According to DFT-PBEsol, the (11-20) surface of LaLuCO in R3m (film thickness 3.6 Å) has an electron affinity of 2.09 eV.
At the LDA (VWN) level, the (100) surface of TiSi in Cmmm (10.9 Å film) shows a density of states within about 0.2 eV of the Fermi level of 0.690 states/eV per atom.
In the lab, bulk AlSb (F-43m) shows a band gap of 1.6 eV (300 K). At the LAK level, the (110) surface of cubic AlSb (film thickness 13.1 Å) shows a calculated band gap of 1.23 eV.
At the DFT-PBE level, the (11-20) surface of In2AlP2As in P3m1 (film thickness 8.3 Å) shows a surface energy of 0.60 J/m².
According to DFT-r2SCAN, TaV in Pm-3m (remark: doubtful: it includes the strain energy of another functional's geometry) has an energy of mixing from V and Ta in the Im-3m structure of 22.86 meV/atom.
At the MACE-MPA-0 (machine-learned potential) level, the point defect V_Mn[0] in KCoMnAs2 in I-4m2 (25-atom supercell, referenced to the pure elements) shows a defect formation energy of 1.18 eV.
At the DFT-PBE level, the (001) surface of orthorhombic SnF2 (film thickness 8.2 Å) shows an electron affinity of 1.83 eV.
According to DFT-PBE, the (110) surface of RuRhGa2 in Fm-3m (film thickness 8.5 Å) has a calculated band gap of 0.00 eV.
At the HSEsol level, the (100) surface of Zn5S3Se2 in C2 (film thickness 17.3 Å) shows an electron affinity of 4.09 eV.
At the DFT-PBEsol level, the (100) surface of Pb2SSe in P4/nmm (film thickness 6.4 Å) shows a surface energy of 0.51 J/m².
At the PBE0@PBE level, BiSbSTe2 in R3m shows a calculated smallest direct gap of 0.517 eV.
At the GFN1-xTB (tight binding) level, Al4As3P in P-43m shows a shear modulus (Hill average) of 30.46 GPa, a Young's modulus (Hill average) of 79.59 GPa, a highest zone-centre vibration of the computed cell of 386.3 cm⁻¹, an energy of mixing from AlP and AlAs in the F-43m structure of -20.06 meV/atom, a Poisson's ratio (Hill average) of 0.306 and a Vickers hardness (empirical estimate) of 4.600 GPa.